Task: estimate the PBEsol result for BaCaHf2O6 (space group Pmm2) (at 2 GPa).
Answer: first-shell Ba bond distance (max.) 3.011 Å and volumetric strain -1.189 %

Q: What does PBEsol give for Ba5P4 (space group Pnma)?
A: The first-shell Ba bond distance (max.) is 3.996 Å.

Task: estimate the r²SCAN result for BaN2 (space group C2/c) (-3.6% uniaxial strain along [100]).
Answer: first-shell Ba bond distance (max.) 3.058 Å and average strain perpendicular to the loading direction 1.271 %

Task: estimate the PBEsol result for Ba4GeIn2Mg2Si3 (space group Fmm2) (+1% uniaxial strain along [001]).
Answer: first-shell Ba bond distance (max.) 3.650 Å and average strain perpendicular to the loading direction -0.231 %

Task: estimate the PBEsol result for barium nickel tetrafluoride (space group Cmc2_1) (-0.75% uniaxial strain along [100]).
Answer: first-shell Ba bond distance (max.) 2.775 Å and average strain perpendicular to the loading direction 0.329 %

Q: What does PBEsol give for Ba2LaO6Ta (space group R-3) (-2% biaxial strain in the (0001) plane) (remark: doubtful)?
A: The first-shell Ba bond distance (max.) is 3.100 Å.

Task: estimate the PBEsol result for Ba2LaNbO6 (space group C2/m) (-2.4% biaxial strain in the (001) plane).
Answer: first-shell Ba bond distance (max.) 2.730 Å and out-of-plane strain normal to (001) 2.562 %

Q: What does PBEsol give for BaO6PbTi2 (space group Amm2) (-1.6% uniaxial strain along [001])?
A: The first-shell Ba bond distance (max.) is 2.865 Å and the average strain perpendicular to the loading direction is 0.254 %.

Task: estimate the PBE result for As4Ba3Cd2 (space group C2/m) (-0.5% biaxial strain in the (100) plane).
Answer: first-shell Ba bond distance (max.) 4.051 Å and out-of-plane strain normal to (100) 0.273 %

Q: What does PBEsol give for Ba3O9SnTi2 (space group Cmmm) (-0.75% biaxial strain in the (010) plane)?
A: The first-shell Ba bond distance (max.) is 2.906 Å and the out-of-plane strain normal to (010) is 0.455 %.

Q: What does PBE give for Ba2I2S (space group Ibam) (-3% uniaxial strain along [010])?
A: The first-shell Ba bond distance (max.) is 2.996 Å and the average strain perpendicular to the loading direction is 1.388 %.

Q: What does PBE give for BaPbZr2O6 (space group Pmm2) (+1.5% biaxial strain in the (010) plane)?
A: The first-shell Ba bond distance (max.) is 3.187 Å and the out-of-plane strain normal to (010) is -0.920 %.

Q: What does r²SCAN give for Ba3SrZr2O8 (space group Amm2) (+1.5% uniaxial strain along [001])?
A: The first-shell Ba bond distance (max.) is 2.949 Å and the average strain perpendicular to the loading direction is -0.349 %.

Task: estimate the PBEsol result for BaSrZr2O6 (space group Imm2).
Answer: first-shell Ba bond distance (max.) 3.226 Å

Task: estimate the PBE result for As2BaNi2 (space group C2/m) (-2% biaxial strain in the (001) plane).
Answer: first-shell Ba bond distance (max.) 4.241 Å and out-of-plane strain normal to (001) 1.612 %

Task: estimate the PBEsol result for BaTiO3 (space group Amm2) (+1.5% biaxial strain in the (010) plane).
Answer: first-shell Ba bond distance (max.) 2.973 Å and out-of-plane strain normal to (010) -0.633 %